{"compound": "Ag4Sb3S8", "space_group": "R-3m", "method": "r2SCAN meta-GGA", "DOS at EF [per eV per atom]": 0.74}
{"compound": "Sc3C2F", "space_group": "Immm", "method": "r2SCAN meta-GGA", "DOS at EF [per eV per atom]": 0.024}
{"compound": "Sc5As4P", "space_group": "I4/m", "method": "r2SCAN meta-GGA", "DOS at EF [per eV per atom]": 0.11}
{"compound": "PaPu2F12", "space_group": "C2/m", "method": "r2SCAN+U", "DOS at EF [per eV per atom]": 0.61}
{"compound": "Ca3IrCu", "space_group": "Pmmn", "method": "r2SCAN meta-GGA", "DOS at EF [per eV per atom]": 0.32}
{"compound": "Tb2Co2I", "space_group": "P63/mmc", "method": "r2SCAN meta-GGA", "DOS at EF [per eV per atom]": 0.44}
{"compound": "Ti2V2Pd", "space_group": "I4/mmm", "method": "r2SCAN meta-GGA", "DOS at EF [per eV per atom]": 0.89}
{"compound": "SrCuAu2", "space_group": "R-3m", "method": "r2SCAN meta-GGA", "DOS at EF [per eV per atom]": 0.25}